- VZrO4 in #14: r2SCAN+U and HSE06 (remark: has imaginary modes) high-frequency dielectric constant 5.79, refractive index (RI) 2.41, refractive index anisotropy (Δn) 0.074, sub-gap reflectivity R 0.171, αe 9.95 Å³ per formula unit, highest polar longitudinal optical phonon frequency 828 1/cm
- AuLaBaTe2S in #63: r2SCAN and r2SCAN+rVV10 (remark: has imaginary modes) high-frequency dielectric constant 8.21, refractive index (RI) 2.86, refractive index anisotropy (Δn) 0.066, sub-gap reflectivity R 0.233, αe 30.7 Å³ per formula unit, highest polar longitudinal optical phonon frequency 235 1/cm
- Ti2Y2SiO9 in #12: HSE06 high-frequency dielectric constant 4.12, refractive index (RI) 2.03, refractive index anisotropy (Δn) 0.112, sub-gap reflectivity R 0.115, αe 19.6 Å³ per formula unit
- SrGeOS in #57: HSE06 high-frequency dielectric constant 4.48, refractive index (RI) 2.12, refractive index anisotropy (Δn) 0.031, sub-gap reflectivity R 0.128, αe 11.2 Å³ per formula unit
- Zr2Na5F13 in #12: r²SCAN high-frequency dielectric constant 2.05, ε_ionic 4.57, refractive index (RI) 1.43, refractive index anisotropy (Δn) 0.010, sub-gap reflectivity R 0.032, αe 16.4 Å³ per formula unit
- potassium tetrafluoroargentate(III) in #140: HSE06 high-frequency dielectric constant 2.30, refractive index (RI) 1.52, refractive index anisotropy (Δn) 0.064, sub-gap reflectivity R 0.042, αe 7.14 Å³ per formula unit
- BaSr3O4 in Pm-3m: r²SCAN high-frequency dielectric constant 3.62, ε_ionic 26.9, refractive index (RI) 1.90, refractive index anisotropy (Δn) 0.000, sub-gap reflectivity R 0.097, αe 16.3 Å³ per formula unit
- anticotunnite lithium sulfide: HSE06 high-frequency dielectric constant 4.13, refractive index (RI) 2.03, refractive index anisotropy (Δn) 0.020, sub-gap reflectivity R 0.116, αe 5.26 Å³ per formula unit